Task: estimate the r²SCAN+rVV10 result for an O atom (in Cl2MoO2; bonded to Mo, and to 2 Ti of the surface) of reacted MoO2Cl2 (turned into Cl2FMoO2 (with F from the slab, on F and Ti)) on fluorinated anatase TiO2(101) slab with F densities of 5.2 nm⁻² (terminal) and 5.2 nm⁻² (bridging) (adsorbed at an areal density of 0.86/nm²) (remark: other products may be lower).
Answer: O-Mo bond distance 2.04 Å, shortest adsorbate–surface O–Ti distance 1.94 Å, max. O-Ti bond length (adsorbate-substrate) 2.00 Å and vertical distance above the highest heavy atom of the adsorbate-free surface -1.0 Å